Simulation summary

SiO$_2$ (amorphous, surface OH: 4.1 nm⁻²), band of the O-H stretch of OH bonded to Si (2 modes per cell) at the reacting site before the step O-H* + SiMe3(NC4H8) → O-SiMe2(NC4H8)* + CH4, 1.5 nm² supercell by GGA-PBEsol (remark: not checked against measurements; one small patch, and a learned potential made the glass; rough, from few k-points) → infrared intensity per cell, sum of the two in-plane polarizations 110 km/mol